Relaxed structures from a DFT study of these cases:
- C on O's site with added H near the interface of amorphous SiO2 on amorphous InGaZnO4
- C on O's site near the interface of amorphous SiO2 on amorphous InGaZnO4

They can include metastable forms and reference structures, such as a clean host or a free molecule. Learned potentials proposed many of the starting structures, and made any amorphous part.

A periodic cell (CGa20In20O149Si35Zn20, charge +1, net moment 1 μB), relaxed in r2SCAN:
245
Lattice="11 0 0 0 11 0 0 0 26.3236" pbc="T T T"
In 8.709 4.698 0.011
O 4.686 10.194 0.011
Si 9.674 10.237 0.185
O 6.601 1.825 0.423
Zn 0.86 5.532 0.375
O 8.038 10.55 0.418
O 4.504 3.576 0.47
O 1.602 7.327 0.529
O 2.051 2.243 0.582
Ga 6.206 0.078 0.692
Zn 8.745 1.73 0.655
O 2.009 10.116 0.657
O 10.362 0.577 0.763
In 5.303 5.532 0.955
O 10.039 8.884 1.017
In 7.983 8.161 1.199
In 1.272 0.708 1.793
Zn 2.748 3.637 1.795
O 8.955 3.299 1.899
O 8.293 6.003 1.851
Ga 0.951 8.52 1.9
O 0.944 4.599 2.065
C 7.1 5.708 2.297
O 5.961 10.589 2.423
O 3.984 5.311 2.582
Zn 4.429 9.388 2.63
Ga 10.583 3.525 2.807
O 2.708 8.449 2.819
O 0.07 7.281 2.991
O 5.784 2.681 3.125
O 0.604 10.085 3.084
O 3.315 0.064 3.18
O 0.413 1.958 3.235
O 8.034 8.579 3.259
Zn 7.669 2.658 3.392
O 6.937 5.296 3.467
O 3.091 2.954 3.62
Ga 4.668 4 3.731
Zn 3.59 6.929 3.726
Zn 7.491 10.332 3.761
Zn 0.801 5.751 3.893
In 5.01 0.966 4.02
O 8.463 0.996 4.024
Ga 2.167 9.935 4.114
O 5.052 8.175 4.217
O 10.323 4.431 4.433
In 9.838 8.081 4.431
In 10.513 0.618 4.604
Zn 6.754 7.625 4.797
O 2.362 6.081 4.953
Ga 2.456 2.141 5.157
O 6.246 10.77 5.251
O 1.589 0.504 5.353
O 4.771 4.646 5.435
In 8.413 4.917 5.388
O 8.372 6.922 5.391
O 7.261 3.206 5.463
O 9.955 9.833 5.473
O 2.582 9.024 5.642
O 4.144 1.707 5.822
O 0.074 7.11 6.024
Zn 4.975 9.265 5.991
In 7.875 1.246 6.274
O 10.024 1.862 6.25
O 1.843 3.511 6.323
Ga 3.141 4.959 6.336
Zn 10.852 3.628 6.399
Ga 1.832 7.511 6.44
Ga 5.696 3.622 6.728
O 6.237 7.999 6.945
O 9.483 4.874 7.234
In 2.04 10.465 7.264
O 2.975 6.42 7.411
Zn 9.987 9.821 7.409
O 6.117 1.904 7.494
Ga 4.508 0.988 7.642
O 6.666 4.995 7.604
Ga 10.136 6.653 7.571
O 4.24 10.151 7.556
O 8.112 10.653 7.619
O 4.016 3.894 7.848
Ga 7.497 8.935 7.894
O 9.185 8.128 8.113
O 1.537 8.596 8.135
O 2.735 1.255 8.187
Zn 10.303 1.604 8.32
O 0.255 10.941 8.299
O 8.487 2.303 8.403
Ga 2.363 3.022 8.408
Zn 5.776 6.681 8.419
Ga 7.97 4.094 8.615
O 0.509 3.218 8.715
O 0.429 6.116 8.796
Ga 6.876 1.499 9.321
In 2.342 6.99 9.386
O 4.389 7.666 9.481
O 5.088 0.752 9.599
O 6.877 9.088 9.633
Ga 10.806 4.636 9.7
Zn 4.828 4.104 9.824
In 4.801 9.647 9.771
O 6.621 3.34 9.865
O 8.981 4.957 9.903
Zn 0.922 9.645 9.934
O 3.115 3.059 10.192
O 6.354 6.178 10.407
O 3.551 5.57 10.559
O 2.875 10.163 10.709
O 7.709 0.767 10.799
O 10.371 10.438 10.792
In 8.417 9.728 10.87
In 3.173 1.166 10.971
O 1.432 8.038 11.061
Ga 7.989 5.909 11.215
O 0.577 4.988 11.336
Ga 4.834 6.762 11.312
O 9.819 2.587 11.406
Zn 2.407 4.295 11.518
O 9.056 7.339 11.643
Ga 10.645 0.97 11.818
In 7.775 2.704 11.767
O 1.335 1.674 11.974
O 4.811 8.552 12.03
O 5.755 2.55 12.312
In 0.206 6.938 12.345
O 7.673 4.678 12.553
Zn 10.6 3.881 12.652
In 2.757 8.984 12.73
O 7.651 9.538 12.792
O 3.666 1.149 13.043
O 4.651 5.77 13.05
O 9.997 0.101 13.375
O 2.534 4.217 13.441
O 2.267 6.914 13.363
Si 5.176 1.577 13.511
Zn 8.595 7.96 13.519
Ga 5.835 9.244 13.512
O 6.005 0.179 13.634
Zn 7.983 0.27 13.677
O 10.303 5.549 13.666
O 10.484 8.442 13.672
O 1.441 10.216 13.766
In 6.04 4.262 13.889
Si 3.198 5.671 13.868
In 1.978 2.092 14.002
O 8.288 2.15 14.008
Si 10.898 9.939 14.132
O 10.925 2.714 14.16
O 6.756 7.801 14.359
O 4.189 9.279 14.535
O 5.194 2.57 14.76
Si 9.529 2.582 14.994
Si 9.837 5.498 15.218
O 8.745 6.7 15.449
O 9.163 4.067 15.55
O 6.445 5.361 15.51
O 3.514 5.694 15.453
Si 7.09 6.79 15.606
O 10.399 10.069 15.682
O 2.265 2.164 15.972
Si 4.174 9.793 16.094
O 9.785 1.578 16.234
O 0.131 5.709 16.15
O 5.505 10.688 16.317
O 2.886 10.669 16.49
Si 9.602 0.038 16.702
O 7.996 10.793 16.659
O 4.604 3.814 17.006
Si 3.709 5.134 16.965
O 6.687 7.487 17.003
Si 2.628 1.148 17.141
O 4.273 8.573 17.145
Si 6.593 0.243 17.359
O 6.447 1.851 17.553
O 2.224 4.847 17.569
Si 0.738 5.479 17.616
O 4.499 6.171 17.934
Si 5.308 7.556 17.854
Si 5.105 2.666 17.998
O 3.911 1.573 18.066
O 1.427 1.045 18.21
O 10.15 10.753 18.19
O 0.866 6.958 18.273
O 10.743 4.547 18.5
O 6.436 10.57 18.829
Si 0.116 0.729 19.053
O 10.22 2.051 19.293
O 5.801 8.052 19.324
O 5.426 3.394 19.436
Si 10.504 3.555 19.756
Si 1.281 7.352 19.764
O 2.825 7.848 19.89
Si 5.929 9.543 19.956
O 0.311 8.512 20.315
O 0.542 0.098 20.48
O 3.289 4.531 20.518
O 4.436 9.856 20.532
O 0.861 3.489 20.653
O 9.243 4.028 20.668
Si 4.833 4.113 20.738
O 1.115 6.065 20.725
Si 1.813 4.68 21.136
Si 3.472 8.702 21.112
O 5.621 5.477 21.247
O 6.871 9.596 21.273
Si 0.727 9.729 21.296
O 2.239 9.455 21.85
O 4.896 3.086 21.991
O 4.277 7.666 22.115
Si 8.817 4.056 22.219
O 6.187 0.896 22.417
Si 5.193 6.39 22.516
O 7.472 3.224 22.558
O 10.793 9.739 22.588
O 1.895 4.706 22.749
O 8.596 5.6 22.65
Si 6.817 10.432 22.677
Si 6.087 2.43 22.86
O 10.064 3.498 23.096
O 8.369 10.704 23.091
O 8.809 8.15 23.333
O 6.467 6.893 23.459
Si 9.485 9.616 23.474
O 4.363 5.422 23.551
Si 8.135 6.73 23.677
O 6.01 9.713 23.863
Si 2.922 4.818 23.954
O 5.653 2.535 24.429
Si 10.418 3.181 24.63
O 0.638 2.122 24.676
O 2.927 3.37 24.67
O 2.85 0.636 24.978
O 2.345 5.965 24.998
O 2.926 8.798 24.989
O 9.982 9.93 24.975
O 8.421 6.448 25.236
Si 2.143 2.085 25.281
O 9.035 2.738 25.364
In 6.03 8.394 25.385
O 10.737 4.551 25.532
Si 2.813 7.358 25.751
Si 3.105 10.241 25.792
Si 5.8 3.032 25.955
O 6.698 4.395 26.012
O 4.364 7.11 26.243

A periodic cell (CGa20In20O149Si35Zn20, charge +2), relaxed in r2SCAN:
245
Lattice="11 0 0 0 11 0 0 0 26.3236" pbc="T T T"
O 7.428 9.598 0.137
Si 9.117 9.799 0.139
O 6.93 1.588 0.203
O 3.558 7.407 0.207
In 4.871 4.966 0.381
O 1.008 7.753 0.397
O 9.535 0.261 0.518
Zn 8.947 1.999 0.597
Zn 0.143 5.875 0.681
Ga 6.259 10.968 0.695
O 2.157 10.703 0.85
O 2.314 2.857 1.043
O 9.149 5.883 1.048
O 9.686 8.807 1.31
Ga 0.5 8.672 2.075
O 8.903 3.108 2.183
In 1.907 1.143 2.257
O 0.704 4.872 2.264
O 4.29 5.219 2.41
In 8.588 7.246 2.357
O 6.126 10.872 2.485
Zn 2.541 4.145 2.648
Ga 10.474 3.615 2.915
O 2.179 8.246 2.914
O 5.937 2.86 3.108
O 0.568 10.268 3.171
O 0.359 2.059 3.32
O 10.543 7.404 3.271
Zn 4.931 9.519 3.27
O 3.453 10.83 3.302
Zn 7.763 2.419 3.529
Zn 3.444 6.89 3.454
O 3.057 2.514 3.641
Ga 5.569 4.582 3.657
O 7.079 5.692 3.837
O 7.925 8.525 3.835
In 4.911 1.264 3.972
Zn 7.38 10.358 4.005
Ga 2.147 9.756 4.072
Zn 0.523 5.934 4.151
O 4.943 7.876 4.175
O 8.513 0.824 4.416
O 2.396 5.572 4.438
O 10.176 4.457 4.594
In 10.651 0.63 4.697
Zn 6.665 7.345 5.015
In 9.761 8.306 5.016
O 5.71 10.544 5.029
O 1.749 0.556 5.417
Ga 2.57 2.182 5.393
O 4.842 4.65 5.374
In 8.269 4.925 5.524
O 7.246 3.099 5.554
O 2.654 8.997 5.676
O 10.717 9.845 5.871
O 4.35 1.937 5.968
O 8.535 6.937 5.988
O 0.191 6.961 6.035
Ga 3.156 5.04 6.085
Zn 4.749 9.14 6.081
O 10.216 1.851 6.399
O 1.889 3.602 6.386
Zn 10.876 3.675 6.395
In 8.094 1.376 6.536
Ga 1.76 7.687 6.624
Ga 5.592 3.481 6.705
O 6.138 7.914 6.936
O 8.168 10.385 7.149
O 2.941 6.437 7.225
O 9.471 4.762 7.338
In 1.952 10.55 7.281
Ga 9.976 6.611 7.529
O 6.19 1.756 7.645
O 6.678 4.891 7.559
Ga 4.522 0.944 7.725
Zn 10.012 9.889 7.73
O 4.15 10.141 7.66
O 4.082 3.987 7.895
Ga 7.483 8.826 7.855
O 2.738 1.363 8.09
O 1.529 8.665 8.202
O 9.206 8.146 8.274
Ga 2.433 3.138 8.414
Zn 5.684 6.538 8.372
O 0.315 0.022 8.545
Zn 10.442 1.727 8.507
O 8.547 2.238 8.509
Ga 7.962 4.033 8.654
O 0.382 6.187 8.744
O 0.591 3.311 8.793
In 2.292 6.967 9.383
O 4.338 7.612 9.409
Ga 6.741 1.489 9.483
O 6.843 9.196 9.549
O 4.969 0.732 9.711
Ga 10.774 4.728 9.672
In 4.734 9.595 9.798
O 6.621 3.331 9.917
Zn 4.831 4.105 9.861
O 8.943 4.968 9.923
Zn 0.895 9.686 10.066
O 3.129 3.055 10.218
O 6.278 6.123 10.386
O 3.456 5.569 10.551
O 2.815 10.145 10.743
O 7.647 0.716 10.857
O 10.275 10.376 10.887
In 3.096 1.158 10.991
In 8.332 9.655 10.955
O 1.377 8.017 11.056
Ga 7.917 5.875 11.228
O 0.525 5.025 11.325
Ga 4.766 6.725 11.299
O 9.76 2.556 11.408
Zn 2.333 4.265 11.51
O 8.944 7.341 11.659
Ga 10.554 0.938 11.874
In 7.746 2.644 11.873
O 1.251 1.657 11.969
O 4.776 8.527 11.951
O 5.684 2.524 12.298
In 0.141 6.95 12.358
Zn 10.564 3.886 12.615
O 7.604 4.657 12.57
In 2.689 8.964 12.71
O 7.601 9.51 12.888
O 3.576 1.129 13.05
O 4.564 5.729 13.018
O 2.196 6.896 13.339
O 9.903 0.1 13.445
O 2.449 4.184 13.434
Si 5.094 1.543 13.49
Ga 5.762 9.207 13.476
O 5.922 0.149 13.587
Zn 8.523 7.911 13.565
O 10.283 5.546 13.677
O 10.419 8.437 13.696
O 1.366 10.222 13.71
Si 3.111 5.645 13.843
Zn 7.889 0.21 13.925
In 5.94 4.224 13.871
In 1.89 2.051 14.021
O 8.209 2.148 14.037
O 10.849 2.727 14.125
Si 10.845 9.935 14.143
O 6.577 7.694 14.288
O 4.066 9.232 14.424
O 5.105 2.525 14.742
Si 9.47 2.614 14.984
Si 9.771 5.524 15.214
O 8.628 6.701 15.349
O 3.42 5.682 15.423
O 6.371 5.273 15.511
Si 6.967 6.727 15.544
O 9.113 4.091 15.55
O 10.435 10.088 15.721
O 2 2.013 16.014
Si 4.04 9.694 16
O 9.751 1.625 16.227
O 10.987 5.814 16.222
O 5.395 10.563 16.177
O 7.922 10.85 16.255
O 2.759 10.548 16.442
Si 9.526 0.076 16.616
O 4.385 3.717 16.917
Si 3.582 5.09 16.925
O 6.602 7.432 16.941
O 4.162 8.434 16.986
Si 6.534 0.19 17.107
Si 2.443 0.989 17.154
O 6.294 1.771 17.333
O 2.097 4.867 17.545
Si 0.624 5.518 17.668
Si 5.205 7.481 17.764
Si 4.954 2.551 17.852
O 4.424 6.083 17.892
O 3.772 1.45 17.991
O 9.829 10.829 18.17
O 1.283 0.785 18.274
O 0.757 6.951 18.409
O 10.657 4.544 18.535
O 6.614 10.456 18.537
Si 10.906 0.639 19.088
O 5.691 8.041 19.203
O 5.375 3.262 19.26
O 10.207 2.066 19.398
O 2.781 8.236 19.599
Si 6.024 9.542 19.718
Si 10.482 3.587 19.819
Si 1.45 7.33 19.801
O 4.588 10.087 20.276
O 0.137 10.851 20.477
Si 4.867 3.944 20.613
O 1.886 5.98 20.579
O 0.797 3.587 20.743
O 0.434 8.216 20.698
O 3.294 3.675 20.786
O 9.298 4.142 20.806
O 5.034 5.556 20.786
Si 3.493 9.039 20.824
O 7.058 9.497 20.952
Si 1.998 4.51 21.22
Si 0.722 9.661 21.389
O 2.323 9.819 21.624
O 4.193 7.924 21.788
O 5.671 3.317 21.854
O 6.45 0.785 21.994
Si 5.034 6.579 22.027
Si 9.115 3.903 22.388
O 6.578 6.913 22.352
Si 7.005 10.308 22.357
Si 6.544 2.24 22.636
O 8.077 2.723 22.687
O 2.038 4.749 22.839
O 0.017 9.641 22.842
O 9.026 7.872 22.853
O 8.52 10.454 22.935
O 8.513 5.253 23.147
O 10.492 3.585 23.153
Si 7.913 6.778 23.217
O 4.38 5.906 23.405
Si 9.556 9.317 23.413
O 6.084 9.613 23.465
Si 2.899 5.482 23.959
O 5.971 2.183 24.149
O 2.181 6.854 24.49
Si 10.848 3.667 24.738
O 7.524 6.89 24.806
O 9.63 9.247 25.027
O 1.199 2.881 25.053
In 6.065 8.547 25.122
O 2.595 9.428 25.051
O 3.055 1.235 25.227
O 10.816 5.243 25.215
O 3.129 4.47 25.252
O 9.469 3.169 25.498
In 8.546 5.122 25.577
Si 2.153 7.997 25.616
Si 6.066 2.651 25.662
Si 2.705 2.777 25.779
O 6.696 4.156 25.889
Si 3.136 10.761 25.907
C 4.738 7.129 26.205
O 4.729 10.356 26.188
O 4.58 2.876 26.312

A periodic cell (CGa20In20O149Si35Zn20), relaxed in r2SCAN:
245
Lattice="11 0 0 0 11 0 0 0 26.3236" pbc="T T T"
O 4.622 2.864 0.094
Si 9.376 9.84 0.14
O 7.679 9.711 0.211
O 9.841 0.342 0.328
O 7.033 1.675 0.379
In 4.863 5.164 0.366
C 5.305 7.324 0.438
Zn 9.094 1.997 0.504
O 1.379 7.773 0.584
Ga 6.42 10.987 0.72
O 4.036 7.954 0.805
O 2.314 2.835 1.033
Zn 10.819 6.309 1.05
O 2.939 10.833 1.073
O 8.802 6.208 1.221
O 10.014 8.902 1.262
O 8.892 3.184 2.048
In 7.115 7.135 1.989
Ga 0.683 8.755 2.086
In 1.954 1.197 2.313
O 0.63 4.878 2.269
Zn 4.07 9.6 2.329
O 4.119 5.239 2.421
O 5.794 10.668 2.394
Zn 2.447 4.19 2.519
Ga 10.427 3.623 2.883
O 2.452 8.546 2.983
O 5.801 2.79 3.068
O 10.916 7.376 3.127
O 0.674 10.42 3.064
Zn 7.65 2.368 3.195
O 0.295 2.07 3.299
O 7.745 8.413 3.55
Ga 5.31 4.473 3.647
O 3.37 10.998 3.643
O 2.956 2.65 3.667
O 6.776 5.637 3.736
Zn 3.478 7.036 3.699
Zn 7.139 10.197 3.79
O 8.327 0.773 4.068
In 4.938 1.221 4.101
Zn 0.522 5.862 4.168
Ga 2.027 9.919 4.28
O 4.926 8.125 4.351
In 10.42 0.603 4.525
In 9.592 8.074 4.528
O 10.09 4.435 4.563
O 2.362 5.78 4.632
Zn 6.568 7.352 5.029
Ga 2.388 2.138 5.327
In 8.137 4.856 5.339
O 6.057 10.868 5.302
O 4.676 4.569 5.392
O 1.476 0.545 5.513
O 7.056 3.095 5.525
O 10.214 9.753 5.496
O 8.39 6.863 5.762
O 2.409 9 5.791
O 4.111 1.852 6.006
O 0.026 6.959 5.985
Zn 4.835 9.279 5.952
O 9.883 1.777 6.243
Ga 3.029 4.969 6.188
In 7.738 1.183 6.264
Zn 10.666 3.563 6.347
O 1.7 3.531 6.385
Ga 1.608 7.591 6.633
Ga 5.486 3.493 6.718
O 6.107 7.956 6.999
O 9.279 4.739 7.25
O 2.794 6.385 7.32
Ga 9.848 6.562 7.421
Zn 9.907 9.806 7.408
In 1.911 10.487 7.351
O 8.045 10.534 7.503
O 6.028 1.82 7.61
O 6.49 4.906 7.604
O 4.123 10.123 7.582
Ga 4.41 0.942 7.73
O 3.884 3.932 7.866
Ga 7.42 8.854 7.913
O 9.123 8.101 8.153
O 1.413 8.596 8.249
O 2.633 1.257 8.277
Zn 10.193 1.595 8.319
O 8.38 2.238 8.449
Ga 2.246 3.053 8.395
Zn 5.636 6.579 8.386
O 0.128 10.923 8.389
Ga 7.851 4.036 8.579
O 0.256 6.112 8.686
O 0.4 3.188 8.757
Ga 6.752 1.485 9.372
In 2.199 6.896 9.382
O 4.256 7.59 9.434
Ga 10.67 4.658 9.63
O 6.783 9.082 9.64
O 4.957 0.685 9.686
Zn 4.718 4.062 9.8
In 4.686 9.57 9.761
O 6.514 3.318 9.899
O 8.847 4.91 9.896
Zn 0.77 9.597 9.979
O 3.01 3.042 10.197
O 6.25 6.146 10.399
O 3.409 5.537 10.561
O 2.742 10.104 10.695
O 7.591 0.733 10.822
In 3.028 1.12 10.905
In 8.286 9.721 10.912
O 10.248 10.372 10.884
O 1.319 7.978 11.059
Ga 7.881 5.859 11.209
O 0.45 4.99 11.283
Ga 4.722 6.712 11.276
O 9.707 2.538 11.428
Zn 2.26 4.244 11.503
O 8.954 7.278 11.675
In 7.681 2.663 11.79
Ga 10.521 0.932 11.863
O 4.729 8.515 11.949
O 1.215 1.637 11.956
O 5.654 2.542 12.313
In 0.098 6.917 12.353
Zn 10.501 3.876 12.607
O 7.596 4.645 12.57
In 2.655 8.947 12.666
O 7.582 9.513 12.855
O 3.547 1.107 12.982
O 4.552 5.716 13.01
O 2.18 6.881 13.344
O 9.889 0.086 13.449
O 2.425 4.175 13.426
Ga 5.748 9.195 13.436
Si 5.049 1.529 13.464
Zn 8.508 7.914 13.528
O 5.896 0.144 13.561
O 10.33 5.517 13.719
O 10.399 8.424 13.714
O 1.355 10.198 13.706
Si 3.102 5.63 13.83
Zn 7.867 0.222 13.878
In 5.917 4.195 13.858
In 1.876 2.039 13.978
O 8.182 2.144 14.037
O 10.83 2.714 14.115
Si 10.834 9.923 14.145
O 6.596 7.697 14.279
O 4.077 9.208 14.411
O 5.026 2.5 14.731
Si 9.451 2.603 14.971
Si 9.781 5.5 15.24
O 8.642 6.681 15.349
O 3.444 5.648 15.41
O 6.369 5.265 15.482
Si 6.984 6.712 15.522
O 9.098 4.076 15.555
O 10.456 10.098 15.734
O 1.998 1.988 15.974
Si 4.075 9.687 15.974
O 9.756 1.636 16.229
O 5.413 10.583 16.156
O 7.941 10.857 16.248
O 10.968 5.764 16.291
O 2.776 10.523 16.389
Si 9.541 0.09 16.62
Si 3.629 5.08 16.917
O 6.635 7.41 16.928
O 4.461 3.724 16.956
O 4.219 8.456 16.99
Si 6.555 0.194 17.092
Si 2.454 0.957 17.098
O 6.308 1.769 17.36
O 2.146 4.818 17.52
Si 0.682 5.471 17.701
Si 5.25 7.487 17.764
O 3.771 1.421 17.944
Si 4.953 2.522 17.884
O 4.44 6.104 17.878
O 1.313 0.715 18.223
O 9.831 10.868 18.184
O 0.856 6.916 18.413
O 6.658 10.445 18.509
O 10.782 4.495 18.63
Si 10.979 0.582 19.099
O 5.767 8.044 19.196
O 5.276 3.144 19.349
O 10.404 2.03 19.522
O 2.878 8.246 19.559
Si 6.107 9.547 19.717
Si 1.596 7.279 19.787
Si 10.653 3.558 19.938
O 4.675 10.085 20.282
O 0.241 10.711 20.427
O 2.123 5.923 20.488
Si 4.99 3.881 20.74
O 5.21 5.493 20.719
O 0.584 8.101 20.745
Si 3.603 9.002 20.81
O 0.967 3.628 20.871
O 9.439 4.077 20.886
O 7.159 9.556 20.925
O 3.458 3.683 21.207
Si 2.137 4.585 21.383
Si 0.841 9.573 21.397
O 2.438 9.767 21.628
O 4.312 7.857 21.721
O 5.964 3.283 21.866
Si 5.213 6.541 21.951
O 6.538 0.742 22.212
O 6.749 6.918 22.222
Si 7.139 10.25 22.402
Si 9.242 3.898 22.481
Si 6.747 2.224 22.775
O 8.312 2.618 22.78
O 9.179 7.812 22.82
O 0.149 9.594 22.842
O 2.078 5.112 22.939
O 8.679 10.404 22.89
O 8.504 5.203 23.116
Si 8.024 6.75 23.178
O 10.64 3.82 23.265
O 4.603 5.815 23.301
Si 9.687 9.254 23.409
O 6.309 9.393 23.454
Si 3.171 5.562 24.027
O 6.158 2.301 24.281
O 7.642 6.875 24.755
Si 10.927 3.896 24.878
O 2.843 6.885 24.901
O 9.729 9.197 25.006
O 1.283 3.081 25.099
O 3.052 1.276 25.187
O 3.354 4.405 25.187
In 6.28 8.513 25.233
O 2.82 9.464 25.254
O 9.518 3.295 25.505
O 10.795 5.421 25.503
Si 6.128 2.722 25.825
Si 2.796 2.816 25.792
In 8.569 5.211 25.776
O 5.079 10.566 25.858
Si 3.462 10.857 25.863
Si 2.697 8.034 26.025
O 6.71 4.236 26.058

A periodic cell (CGa20In20O149Si35Zn20, charge +2), relaxed in r2SCAN:
245
Lattice="11 0 0 0 11 0 0 0 26.3236" pbc="T T T"
In 8.701 4.693 -0.001
O 4.667 10.172 0.042
Si 9.67 10.235 0.188
O 6.59 1.816 0.435
Zn 0.87 5.523 0.371
O 8.032 10.543 0.43
O 4.498 3.576 0.49
O 1.619 7.31 0.546
O 2.05 2.228 0.587
Ga 6.199 0.065 0.685
Zn 8.731 1.722 0.653
O 1.986 10.096 0.663
O 10.349 0.574 0.779
In 5.314 5.531 0.97
O 10.038 8.878 1.014
In 7.986 8.146 1.174
In 1.259 0.703 1.788
Zn 2.756 3.623 1.788
O 8.316 5.992 1.847
O 8.956 3.283 1.912
Ga 0.963 8.523 1.89
O 0.948 4.59 2.067
C 7.128 5.693 2.303
O 5.961 10.589 2.425
O 3.999 5.314 2.595
Zn 4.427 9.392 2.608
Ga 10.586 3.521 2.806
O 2.72 8.45 2.819
O 0.086 7.284 2.99
O 5.786 2.672 3.133
O 0.608 10.083 3.086
O 3.319 0.063 3.18
O 0.413 1.954 3.237
O 8.037 8.575 3.24
Zn 7.671 2.658 3.393
O 6.975 5.258 3.465
O 3.089 2.95 3.616
Ga 4.665 3.989 3.732
Zn 3.596 6.933 3.734
Zn 7.501 10.328 3.747
Zn 0.802 5.748 3.892
In 5.016 0.954 4.016
O 8.466 0.994 4.02
Ga 2.171 9.934 4.112
O 5.059 8.181 4.222
O 10.318 4.429 4.425
In 9.842 8.079 4.415
In 10.518 0.615 4.603
Zn 6.76 7.628 4.788
O 2.365 6.074 4.948
Ga 2.464 2.134 5.156
O 6.261 10.769 5.244
O 1.591 0.501 5.349
O 4.777 4.637 5.433
In 8.413 4.921 5.397
O 8.375 6.923 5.37
O 7.277 3.204 5.453
O 9.945 9.83 5.457
O 2.577 9.02 5.637
O 4.153 1.698 5.81
O 0.076 7.111 6.012
Zn 4.992 9.262 5.995
O 10.027 1.86 6.243
In 7.882 1.25 6.273
O 1.846 3.507 6.308
Ga 3.146 4.955 6.334
Zn 10.86 3.622 6.414
Ga 1.833 7.508 6.438
Ga 5.699 3.621 6.729
O 6.253 8 6.947
O 9.497 4.876 7.22
In 2.051 10.457 7.263
O 2.98 6.418 7.404
Zn 9.997 9.813 7.396
O 6.122 1.906 7.483
O 4.246 10.149 7.544
Ga 4.516 0.984 7.64
O 6.681 4.994 7.586
Ga 10.149 6.651 7.566
O 8.124 10.651 7.601
O 4.016 3.891 7.839
Ga 7.508 8.939 7.901
O 9.194 8.125 8.095
O 1.533 8.591 8.125
O 2.74 1.255 8.164
Zn 10.3 1.594 8.326
O 0.259 10.939 8.28
O 8.489 2.304 8.394
Ga 2.367 3.017 8.407
Zn 5.789 6.689 8.425
Ga 7.966 4.092 8.621
O 0.511 3.218 8.698
O 0.443 6.105 8.781
Ga 6.876 1.503 9.325
In 2.347 6.994 9.383
O 4.393 7.672 9.473
O 5.094 0.75 9.584
O 6.891 9.098 9.636
Ga 10.809 4.634 9.697
Zn 4.829 4.101 9.836
In 4.811 9.648 9.791
O 6.62 3.342 9.855
O 8.985 4.975 9.883
Zn 0.924 9.649 9.944
O 3.115 3.056 10.184
O 6.354 6.18 10.394
O 3.555 5.569 10.547
O 2.876 10.17 10.697
O 7.713 0.768 10.792
O 10.37 10.459 10.773
In 8.424 9.73 10.898
In 3.166 1.169 10.983
O 1.436 8.04 11.052
Ga 7.992 5.915 11.21
O 0.58 4.994 11.327
Ga 4.836 6.763 11.312
O 9.819 2.601 11.39
Zn 2.409 4.298 11.515
O 9.05 7.35 11.637
Ga 10.643 0.984 11.818
In 7.777 2.693 11.785
O 1.332 1.689 11.969
O 4.813 8.561 12.021
O 5.748 2.547 12.294
In 0.211 6.946 12.345
O 7.67 4.68 12.539
Zn 10.6 3.891 12.65
In 2.763 8.988 12.747
O 7.657 9.54 12.813
O 3.663 1.151 13.043
O 4.652 5.773 13.039
O 9.99 0.105 13.361
O 2.534 4.221 13.434
O 2.272 6.919 13.355
Si 5.176 1.582 13.504
Zn 8.596 7.952 13.533
Ga 5.834 9.247 13.518
O 6.002 0.183 13.626
Zn 7.979 0.266 13.722
O 10.307 5.559 13.661
O 10.487 8.451 13.659
O 1.437 10.23 13.75
In 6.043 4.27 13.89
Si 3.201 5.674 13.865
In 1.975 2.098 14.008
O 8.286 2.155 14.003
O 10.92 2.715 14.148
Si 10.895 9.948 14.124
O 6.738 7.793 14.351
O 4.184 9.285 14.531
O 5.197 2.578 14.749
Si 9.528 2.591 14.991
Si 9.837 5.509 15.215
O 3.521 5.693 15.446
O 8.74 6.712 15.428
O 9.161 4.077 15.537
O 6.45 5.358 15.512
Si 7.083 6.794 15.605
O 10.393 10.08 15.671
O 2.263 2.171 15.974
Si 4.168 9.798 16.096
O 9.784 1.587 16.227
O 0.123 5.721 16.154
O 5.502 10.69 16.313
O 2.88 10.675 16.484
O 7.99 10.805 16.639
Si 9.598 0.046 16.697
O 4.602 3.813 17.007
Si 3.708 5.134 16.963
O 6.683 7.492 17
Si 2.622 1.152 17.144
O 4.269 8.576 17.142
Si 6.59 0.245 17.358
O 6.439 1.851 17.558
O 2.22 4.85 17.559
Si 0.734 5.482 17.62
O 4.496 6.173 17.93
Si 5.304 7.559 17.854
Si 5.098 2.668 18.005
O 3.904 1.575 18.069
O 1.416 1.048 18.206
O 10.139 10.76 18.185
O 0.866 6.957 18.282
O 10.741 4.548 18.503
O 6.442 10.564 18.826
Si 0.106 0.732 19.052
O 10.212 2.055 19.297
O 5.797 8.052 19.325
O 5.416 3.398 19.443
Si 10.5 3.558 19.759
Si 1.277 7.351 19.775
O 2.822 7.843 19.902
Si 5.926 9.544 19.955
O 0.308 8.514 20.321
O 0.532 0.101 20.479
O 3.284 4.542 20.532
O 4.432 9.859 20.528
O 0.855 3.491 20.66
O 9.241 4.034 20.677
Si 4.828 4.12 20.745
O 1.106 6.068 20.742
Si 1.805 4.683 21.145
Si 3.467 8.708 21.114
O 5.618 5.484 21.259
O 6.858 9.595 21.282
Si 0.724 9.734 21.297
O 2.236 9.464 21.853
O 4.891 3.098 22.004
O 4.275 7.678 22.128
Si 8.811 4.059 22.224
O 6.177 0.902 22.424
Si 5.184 6.397 22.523
O 7.47 3.226 22.574
O 10.791 9.743 22.592
O 8.586 5.601 22.668
Si 6.811 10.44 22.679
O 1.889 4.699 22.762
Si 6.081 2.435 22.866
O 10.06 3.505 23.109
O 8.363 10.709 23.093
O 8.802 8.157 23.352
O 6.456 6.904 23.483
Si 9.482 9.625 23.473
O 4.358 5.429 23.564
Si 8.129 6.736 23.686
O 6.007 9.736 23.885
Si 2.924 4.802 23.958
O 5.647 2.536 24.44
Si 10.412 3.175 24.636
O 0.631 2.116 24.688
O 2.931 3.353 24.676
O 2.84 0.616 24.991
O 2.35 5.935 25.029
O 2.926 8.778 25
O 9.977 9.944 24.977
Si 2.139 2.072 25.282
O 8.406 6.456 25.253
O 9.027 2.735 25.371
In 6.028 8.384 25.368
O 10.726 4.54 25.555
Si 2.823 7.337 25.76
Si 3.092 10.221 25.801
Si 5.789 3.025 25.966
O 6.69 4.387 26.035
O 4.38 7.099 26.247
